We ran r2SCAN-L on cubic NpMn2 (Fd-3m, #227) and found that its net spin moment is 1.17 μB/atom. Experimentally, NpMn2 (cubic Laves phase (MgCu2 type), Fd-3m) has a saturation moment per atom of 0.13 μB (magnetization).

When orthorhombic CoPtPd2 (Pmm2, #25) is calculated with PBEsol+DMFT, the largest screened d-shell local moment in the paramagnetic phase is 1.727 μ_B, the max. d-shell μ_inst is 1.960 μ_B and the quasiparticle mass enhancement is 3.465.